Simulation summary

According to r2SCAN, one extra Rh atom in a BPSG network with three B and two P to every 14 Si (charge state +3, ground-state site in each structural model, averaged over models) (remark: this method missed its lab check; the glass is a bond-switching model) has a d<sub>min</sub>(Rh–X), X = any neighbouring atom of 1.91 angstrom.